Computed values

We ran DFT (PBEsol) on a neutral vacancy on the O sublattice in BrInO<sub>4</sub>Sb<sub>2</sub> (space group P4/mmm) (32-atom cell, chemical potentials of the pure elements) and found that its defect formation energy is 3.98 eV. We ran vdW-DF-cx on a neutral vacancy on the O sublattice (site 3 of 3) in gamma-CK<sub>2</sub>O<sub>3</sub> (24-atom cell, chemical potentials of the pure elements) (remark: doubtful: it includes the strain energy of another functional's geometry) and found that its defect formation energy is 4.81 eV. When a neutral Ir vacancy in ZrIr2Pt (space group P4/mmm) (32-atom cell, from the pure elements) is calculated with r²SCAN+rVV10+SOC (remark: doubtful: it includes the strain energy of another functional's geometry), the defect formation energy is 2.51 eV. When a neutral vacancy on the Ni sublattice (next to 3 Hf, 4 Si and 1 Ti) in hafnium titanium nickel silicide (HfTiNi<sub>2</sub>Si<sub>2</sub>) (space group R3m) (24-atom cell, chemical potentials of the pure elements) is calculated with r2SCAN meta-GGA, the defect formation energy is 1.69 eV. We ran DFT (PBEsol) on a neutral N vacancy in Mo2AlN (space group P63/mmc) (32-atom cell, from the pure elements) and found that its defect formation energy is 0.57 eV. We ran r2SCAN meta-GGA on a neutral vacancy on the La sublattice (next to 6 Ag and 1 Pd) in La-Pd-Ag compound La<sub>4</sub>PdAg<sub>3</sub> (space group Pmm2) (32-atom cell, chemical potentials of the pure elements) and found that its defect formation energy is 2.10 eV. We ran mBEEF on a neutral Ta vacancy in Ti3TaC2N2 (space group R-3m) (32-atom cell, from the pure elements) (remark: doubtful: it includes the strain energy of another functional's geometry) and found that its defect formation energy is 5.08 eV. When a neutral vacancy on the Te sublattice in lutetium telluride (Lu<sub>2</sub>Te<sub>3</sub>) (space group R-3) (supercell size: 30 atoms, chemical potential limit: Te-rich) is calculated with DFT (PBEsol), the defect formation energy is 3.78 eV. We ran DFT (PBEsol) on a neutral vacancy on the O sublattice (3-fold site) in scandium niobium oxide (Sc<sub>6</sub>NbO<sub>12</sub>) (space group R-3) (38-atom cell, chemical potentials of the pure elements) and found that its defect formation energy is -0.80 eV. When a neutral vacancy on the Se sublattice (site 6 of 7) in Ga<sub>7</sub>InSe<sub>7</sub>Te (space group P3m1) (48-atom cell, chemical potentials of the pure elements) is calculated with rVV10, the defect formation energy is 2.78 eV. When a neutral Mg vacancy (next to 12 Co and 4 Mg) in Mg3NbCo8 (space group P3m1) (36-atom cell, from the pure elements) is calculated with DFT (PBEsol), the defect formation energy is 2.48 eV. When a neutral vacancy on the La sublattice in barium lanthanum palladium arsenide (BaLaPd<sub>2</sub>As<sub>2</sub>) (space group P-3m1) (24-atom cell, chemical potentials of the pure elements) is calculated with BEEF-vdW (remark: doubtful: it includes the strain energy of another functional's geometry), the defect formation energy is 5.07 eV. When a neutral vacancy on the Ba sublattice (8-fold site) in AsBa<sub>2</sub>HgSb (space group P-1) (30-atom cell, chemical potentials of the pure elements) is calculated with DFT (PBEsol), the defect formation energy is 4.11 eV. We ran r2SCAN meta-GGA on a neutral Se vacancy in Co3Se4O10Cl2 (space group C2/m) (38-atom cell, from the pure elements) (remark: doubtful) and found that its defect formation energy is 3.61 eV. We ran HSE06 hybrid DFT on a neutral Zn-on-Ge antisite (4-fold site) in Ba2ZnGa4Ge3 (space group P-4m2) (30-atom cell, from the pure elements) (remark: doubtful: it includes the strain energy of another functional's geometry) and found that its defect formation energy is -0.16 eV. We ran r²SCAN+D4 on a neutral vacancy on the Al sublattice in AlAs<sub>2</sub>In<sub>3</sub>P<sub>2</sub> (space group C2) (32-atom cell, chemical potentials of the pure elements) and found that its defect formation energy is 4.76 eV. We ran DFT-LDA on a neutral Al-on-Zr antisite defect in Zr-Ni-Al compound Zr<sub>2</sub>NiAl<sub>8</sub> (space group P4/mmm) (33-atom cell, chemical potentials of the pure elements) (remark: doubtful: it includes the strain energy of another functional's geometry) and found that its defect formation energy is 2.32 eV. We ran r²SCAN+SOC on a neutral Al-on-Ca antisite in CaPt4Al6 (space group P-6m2) (66-atom cell, from the pure elements) (remark: doubtful: it includes the strain energy of another functional's geometry) and found that its defect formation energy is 3.05 eV. When a neutral La-on-Zn antisite defect in La-Cu-Zn compound La<sub>4</sub>CuZn (space group P4/mmm) (24-atom cell, chemical potentials of the pure elements) is calculated with MACE-MPA-0 (machine-learned potential), the defect formation energy is 1.16 eV. When a neutral Ga-on-Mg antisite defect (site 4 of 5) in Mg-Ga-Sn compound Mg<sub>14</sub>GaSn (space group P4/mmm) (32-atom cell, chemical potentials of the pure elements) is calculated with HSE06 hybrid DFT (remark: doubtful: it includes the strain energy of another functional's geometry), the defect formation energy is -0.15 eV. We ran r²SCAN+SOC on a neutral Ga-on-Ca antisite defect in Ca-Pt-Ga compound CaPt<sub>2</sub>Ga<sub>2</sub> (space group P4/nmm) (30-atom cell, chemical potentials of the pure elements) (remark: doubtful: it includes the strain energy of another functional's geometry) and found that its defect formation energy is 2.79 eV. When a neutral Se-on-Pb antisite defect in GeLi<sub>2</sub>PbS<sub>3</sub>Se (space group Cm) (32-atom cell, chemical potentials of the pure elements) is calculated with DFT (PBEsol), the defect formation energy is 2.10 eV. When a neutral vacancy on the Fe sublattice (6-fold site) in Fe-Co compound FeCo<sub>2</sub> (space group R3m) (supercell size: 24 atoms, chemical potential limit: Fe-rich) is calculated with r2SCAN meta-GGA (remark: doubtful: it includes the strain energy of another functional's geometry), the defect formation energy is -0.18 eV. We ran r²SCAN+rVV10 on a neutral vacancy on the O sublattice (site 1 of 2) in F<sub>2</sub>O<sub>2</sub>Pd (space group P-1) (30-atom cell, chemical potentials of the pure elements) and found that its defect formation energy is 0.98 eV. We ran r2SCAN meta-GGA on a neutral Cu-on-Ag antisite defect (site 1 of 3) in Ag-Cu-In compound Ag<sub>3</sub>CuIn<sub>8</sub> (space group P422) (24-atom cell, chemical potentials of the pure elements) and found that its defect formation energy is 0.02 eV. When a neutral vacancy on the Ag sublattice in Ca-Y-Ag-Al compound CaYAgAl (space group F-43m) (32-atom cell, chemical potentials of the pure elements) is calculated with r²SCAN-L (remark: doubtful: it includes the strain energy of another functional's geometry), the defect formation energy is 1.03 eV. When a neutral vacancy on the S sublattice (site 1 of 3) in gadolinium copper tin sulfide (Gd<sub>3</sub>CuSnS<sub>7</sub>) (space group P6<sub>3</sub>) (24-atom cell, chemical potentials of the pure elements) is calculated with r2SCAN meta-GGA (remark: doubtful: it includes the strain energy of another functional's geometry), the defect formation energy is 1.48 eV. We ran r²SCAN+SOC on a neutral vacancy on the Zn sublattice (site 2 of 2) in magnesium beryllium zinc telluride (MgBeZn<sub>2</sub>Te<sub>4</sub>) (space group P3m1) (32-atom cell, chemical potentials of the pure elements) (remark: doubtful: it includes the strain energy of another functional's geometry) and found that its defect formation energy is 2.30 eV. When a neutral Ga-on-Sc antisite defect in Sc-Co-Ni-Ga compound Sc<sub>2</sub>CoNiGa<sub>10</sub> (space group P4/mmm) (28-atom cell, chemical potentials of the pure elements) is calculated with r2SCAN meta-GGA, the defect formation energy is 3.56 eV. We ran PBEsol+D3(BJ) on a neutral Pb-on-Se antisite defect (site 2 of 3) in GeNa<sub>2</sub>PbSe<sub>4</sub> (space group Cm) (32-atom cell, chemical potentials of the pure elements) (remark: doubtful: it includes the strain energy of another functional's geometry) and found that its defect formation energy is 2.06 eV. We ran PET-OMat-S (machine-learned potential) on a neutral In-on-Sr antisite (12-fold site) in Sr9In3O2 (space group P-3m1) (28-atom cell, from the pure elements) and found that its defect formation energy is 0.66 eV. We ran HSE06 hybrid DFT on a neutral Mg-on-Cd antisite (site 2 of 2) in Mg3Cd3Zn2O8 (space group Amm2) (32-atom cell, from the pure elements) (remark: doubtful: it includes the strain energy of another functional's geometry) and found that its defect formation energy is -3.27 eV.